Simulation summary

At the r²SCAN-L level, TaW2Mo2 (space group R-3m, no. 166) (remark: doubtful: it includes the strain energy of another functional's geometry) shows a ΔHf of -0.07 eV/atom.
At the PBEsol+D3(BJ) level, CdHg4SeSTe3 (space group Pm, no. 6) (remark: doubtful: it includes the strain energy of another functional's geometry) shows a ΔHf of -0.09 eV/atom.
At the DFT (LDA) level, Sc2Zn3Al (space group P63/mmc, no. 194) (remark: doubtful: it includes the strain energy of another functional's geometry) shows a ΔHf of -0.42 eV/atom.
At the DFT (r2SCAN) level, AgBi2O3F (space group P21/m, no. 11) shows a ΔHf of -1.29 eV/atom.